DFT results

reaction Co(tmeda)(C2H4)Cl* → Co(tmeda)Cl* + C2H4* on Al/Co-terminated CoAl(110), tmeda: tetramethylethylenediamine by harmonic transition-state theory on RPBE//rev-vdW-DF2 (remark: may include the slab's own magnetism) -> log₁₀(k_−1/s⁻¹), reverse step, per site with θ = 1 for each reacting adsorbate, T = 300 °C 5.4
the reaction SiCl2F2* → SiClF2* + Cl* on Ni/Si-terminated NiSi(111) by harmonic transition-state theory on RPBE//rev-vdW-DF2 -> log₁₀(k_−1/s⁻¹), reverse step, per site with θ = 1 for each reacting adsorbate, T = 300 °C -4.3, log10 of the reactive uptake coefficient per gas-surface collision at T = 300 °C -12.2
the reaction Al(CH3CH(CH2)CH3)(hfac)* → Al(CH3CH(CH2)CH3)* + hfac* on Al-terminated θ-CuAl2(001), hfac: hexafluoroacetylacetonate by harmonic transition-state theory on optB88-vdW//rev-vdW-DF2 (remark: the same calculation in rev-vdW-DF2 missed its lab check on barriers; the surface itself rearranges; the barrier may be too low, as DFT didn't follow the whole path) -> log₁₀(k_−1/s⁻¹), reverse step, per site with θ = 1 for each reacting adsorbate, T = 300 °C 5.2
the reaction SiBrI3* → SiBrI2* + I* on Si-terminated hexagonal MoSi2(10-11) by harmonic transition-state theory on rev-vdW-DF2 (remark: this method missed its lab check on barriers; the surface itself rearranges) -> log₁₀(k_−1/s⁻¹), reverse step, per site with θ = 1 for each reacting adsorbate, T = 300 °C -3.6
the reaction CNH2* → CNH* + H* on Sc/Si-terminated ScSi(010) (axes c < a < b) by harmonic transition-state theory on RPBE//rev-vdW-DF2 -> log₁₀(k_−1/s⁻¹), reverse step, per site with θ = 1 for each reacting adsorbate, T = 300 °C -0.3
the reaction Mo(PhEt)2* → Mo(cyclo[C(CHCH3)CHCHCHCHCH])(PhEt)* + H* on Mo(110) precovered with 9.1 O per nm², 1.75 nm² cell, PhEt: ethylbenzene by harmonic transition-state theory on optB88-vdW//rev-vdW-DF2 (remark: the same calculation in rev-vdW-DF2 missed its lab check on clean surfaces' barriers) -> log₁₀(k_−1/s⁻¹), reverse step, per site with θ = 1 for each reacting adsorbate, T = 300 °C -6.3
SiHN(CH$_3$)$_2$(a) → SiN(CH$_3$)$_2$(a) + H(a) on the W(110) facet by harmonic transition-state theory on optB88-vdW//rev-vdW-DF2 (remark: the same calculation in rev-vdW-DF2 missed its lab check on barriers) -> log₁₀(k_−1/s⁻¹), reverse step, per site with θ = 1 for each reacting adsorbate, T = 300 °C 7.6
surface reaction of acac ligands with adsorbed H$_2$O$_2$ to adsorbed Hacac and OOH on Ir(111), Hacac: acetylacetone (enol), acac: acetylacetonate by harmonic transition-state theory on rev-vdW-DF2 (remark: this method missed its lab check on barriers; a lower minimum than the products' lies just after the saddle) -> log₁₀(k_−1/s⁻¹), reverse step, per site with θ = 1 for each reacting adsorbate, T = 300 °C 13.1
SiH$_2$I$_2$(ads) → SiH$_2$I(ads) + I(ads) on Si-terminated CoSi$_2$(111) by harmonic transition-state theory on RPBE//rev-vdW-DF2 -> log₁₀(k_−1/s⁻¹), reverse step, per site with θ = 1 for each reacting adsorbate, T = 300 °C -1.3, log10 of the reactive uptake coefficient per gas-surface collision at T = 300 °C -11.6
surface reaction H$_2$O_ads + Cl_ads → HCl_ads + OH_ads on Al-terminated RuAl(100) by harmonic transition-state theory on optB88-vdW//rev-vdW-DF2 (remark: the same calculation in rev-vdW-DF2 missed its lab check on barriers) -> log₁₀(k_−1/s⁻¹), reverse step, per site with θ = 1 for each reacting adsorbate, T = 300 °C 12.5
AlH$_3$Cl* + TiCl$_3$* -> TiHCl$_3$* + AlH$_2$Cl* on Al-terminated Al$_3$Ti (110) by harmonic transition-state theory on r2SCAN+rVV10//rev-vdW-DF2 (remark: the same calculation in rev-vdW-DF2 missed its lab check on barriers; the saddle is only one stage's, and another may be higher; DFT didn't follow the whole path) -> log₁₀(k_−1/s⁻¹), reverse step, per site with θ = 1 for each reacting adsorbate, T = 300 °C 3.4
surface reaction CH$_3$CHCH$_2$(ads) + O(ads) → CH$_2$CHCH$_2$(ads) + OH(ads) on Cu(111) by harmonic transition-state theory on optB88-vdW//rev-vdW-DF2 (remark: the same calculation in rev-vdW-DF2 missed its lab check on barriers) -> log₁₀(k_−1/s⁻¹), reverse step, per site with θ = 1 for each reacting adsorbate, T = 300 °C 7.8
SiCl$_2$F$_2$(ads) → SiCl$_2$F(ads) + F(ads) on Si-terminated NiSi$_2$(111) by harmonic transition-state theory on RPBE//rev-vdW-DF2 (remark: DFT didn't follow the whole path) -> log₁₀(k_−1/s⁻¹), reverse step, per site with θ = 1 for each reacting adsorbate, T = 300 °C -3.1, log10 of the reactive uptake coefficient per gas-surface collision at T = 300 °C -16.5
CHOH* dissociation to CH* + OH* on TaSi$_2$(10$\bar{1}$2)-Si by harmonic transition-state theory on RPBE//rev-vdW-DF2 -> log₁₀(k_−1/s⁻¹), reverse step, per site with θ = 1 for each reacting adsorbate, T = 300 °C -5.4
surface reaction RhH(CO)$_4$(ads) + O(ads) → RhH(CO)$_3$(ads) + CO$_2$(ads) on Rh(111) by harmonic transition-state theory on r2SCAN+rVV10//rev-vdW-DF2 (remark: the same calculation in rev-vdW-DF2 missed its lab check on barriers; the barrier may be far too high, as the path may not begin at the reactant's lowest pose; only an estimate, as no saddle converged; the slab's lower magnetic state isn't used) -> log₁₀(k_−1/s⁻¹), reverse step, per site with θ = 1 for each reacting adsorbate, T = 300 °C -1.7
the reaction NH3* → NH2* + H* on Ru(0001) precovered with 5.9 NH per nm², 1.02 nm² cell by harmonic transition-state theory on optB88-vdW//rev-vdW-DF2 (remark: the same calculation in rev-vdW-DF2 missed its lab check on clean surfaces' barriers; the layer rearranges into a lower form than its reference) -> log₁₀(k_−1/s⁻¹), reverse step, per site with θ = 1 for each reacting adsorbate, T = 300 °C 2.8